rhombohedral B2 Sc2 Se1(0001) (space group #166) was studied in r²SCAN, where its WF equals 5.2 eV.

Within r²SCAN, the (001) surface of CaRh2As2 (space group I4/mmm) is found to have a WF of 2.1 eV.

hexagonal Te1 W1(10$\bar{1}$0) (space group #176) was studied in r²SCAN+rVV10, where its WF equals 5.0 eV.

Within r²SCAN+rVV10, the (10-1) surface of Na2NbSe3 (space group C2/m) is found to have a WF of 3.7 eV.

monoclinic In6 Mg5(120) (space group #12) was studied in r²SCAN, where its WF equals 3.8 eV.

tetragonal Bi1 Ga1 H2 Hf1 Ti5(112) (space group #123) was studied in PBEsol, where its WF equals 4.3 eV.

hexagonal Mo1 N6 Si2 Ti2(0001) (space group #194) was studied in r²SCAN, where its WF equals 4.9 eV.

The (130) surface of CsCuScTe3 (space group Cmcm) was studied in r²SCAN+rVV10, where its WF equals 4.6 eV.

Within r²SCAN, tetragonal Al3 Li1(213) (space group #139) is found to have a WF of 3.8 eV.

rhombohedral Bi1 Se2 Sn1(10$\bar{1}$4) (space group #166) was studied in r²SCAN+rVV10, where its WF equals 3.9 eV.

hexagonal C3 Nb1 Zr2(10$\bar{1}$2) (space group #194) was studied in r²SCAN, where its WF equals 3.8 eV.

cubic Hf2 Li1 S4(310) (space group #227) was studied in r²SCAN+rVV10, where its WF equals 4.2 eV.

Within r²SCAN, orthorhombic Nb3 W1(012) (space group #51) is found to have a WF of 3.8 eV.

Within r²SCAN, the (104) surface of MnNi4Be3 (space group P4/mmm) is found to have a WF of 5.1 eV.

cubic Ag1 Nb3(111) (space group #223) was studied in r²SCAN+rVV10, where its WF equals 3.9 eV.

tetragonal Ca3 Si1 Ta2(001) (space group #129) was studied in r²SCAN, where its WF equals 3.1 eV.